Calculated properties

Rb2PdCrS4 in Fddd, No. 70
functional: r2SCAN+rVV10
per-atom electron population of the occupied S(3p) states: 4.6
occupied S 3p band center relative to the valence band maximum: -3.25 eV

Ag3RhF6 in P21/c, No. 14
functional: DFT-r2SCAN
V/N: 14.1 Å³ per atom